compound; system; functional; remark; peak absorption cross section at the oxygen K edge (1st peak out of 3) [Mb]; O K-edge absorption cross section at the 2nd of 3 peaks [Mb]; maximum cross-section of the 3rd of 3 peaks in the O K-edge absorption spectrum [Mb]
a-InGaZnO4 (low density, 5.24 g/cc); "O atom (neighbours Ga at 1.85 Å (which has 4 O), Zn at 1.91 Å (3 O), Zn at 2.06 Å (4 O), Zn at 2.08 Å (3 O); 3.04 Å from the defect) at an O vacancy (charge 0; the missing O was bonded to 1 Ga and 3 Zn; nearest metals Ga at 1.6 Å, Zn at 1.7 Å, Zn at 2.5 Å, Zn at 2.6 Å and Zn at 3.7 Å), convolved with a 1 eV broadening function, energies calibrated on the observed peak of ZnO"; LAK with a full core hole on r²SCAN geometries; "not checked against measurements; a learned potential made the glass"; 0.70; 1.29; 0.45